ZrV2N (#65), at 5 GPa
functional: DFT (r2SCAN)
N(E) within ~0.2 eV of EF: 0.917 states/eV per atom
average vF: 2.185 10⁵ m/s

Pt2NiRu3 (R3m)
functional: DFT (PBEsol)
N(E) within ~0.2 eV of EF: 1.196 states/eV per atom

ordered Sn0.5Ge0.5Pb2 (#8), at 4 GPa
functional: hybrid DFT (HSE06)
N(E) within ~0.2 eV of EF: 0.132 states/eV per atom

BaPd2Sb2 (#139)
functional: DFT-LDA
N(E) within ~0.2 eV of EF: 0.397 states/eV per atom

Cu2V2Se3S3 (#6), -0.75% uniaxial strain along [001]
functional: optB88-vdW
N(E) within ~0.2 eV of EF: 0.583 states/eV per atom

rock-salt ZnTe (Fm-3m)
functional: DFT (PBEsol)
N(E) within ~0.2 eV of EF: 0.513 states/eV per atom
average vF: 6.739 10⁵ m/s

Co2Pt2Ni3 (R-3m), -1.2% uniaxial strain along [1-100]
functional: DFT (r2SCAN)
N(E) within ~0.2 eV of EF: 1.044 states/eV per atom
spin polarization P close to the Fermi level: -71.46 %
maximum atom-resolved spin moment: 2.058 μB
energy difference ΔE with respect to the unstrained lattice: 1.708 meV atom⁻¹
tension-positive uniaxial stress: -3.772 GPa

Nb2MnIn (P4/mmm), -1% biaxial strain in the (001) plane
functional: mTASK
N(E) within ~0.2 eV of EF: 0.605 states/eV per atom
average vF: 4.411 10⁵ m/s

NbV4Rh5 (#123), -1.2% uniaxial strain along [100]
functional: DFT (r2SCAN)
N(E) within ~0.2 eV of EF: 1.010 states/eV per atom
energy difference ΔE with respect to the unstrained lattice: 2.101 meV atom⁻¹
tension-positive uniaxial stress: -4.271 GPa

Re2GaC (#194)
functional: DFT-LDA
N(E) within ~0.2 eV of EF: 0.818 states/eV per atom

ScHf2TiC4 (#10)
functional: DFT (PBEsol)
N(E) within ~0.2 eV of EF: 0.275 states/eV per atom

CdNi4Ga3 (#166)
functional: vdW-DF-cx
N(E) within ~0.2 eV of EF: 0.439 states/eV per atom

Pt5PdZn4 (#123)
functional: DFT (r2SCAN)
N(E) within ~0.2 eV of EF: 0.397 states/eV per atom

Hf3TaC2N2 (#166)
functional: BEEF-vdW
N(E) within ~0.2 eV of EF: 0.281 states/eV per atom

PbCu2O3 (#65)
functional: DFT (r2SCAN)
N(E) within ~0.2 eV of EF: 0.321 states/eV per atom

TiRu5Al4 (P4/mmm)
functional: DFT (PBEsol)
N(E) within ~0.2 eV of EF: 0.758 states/eV per atom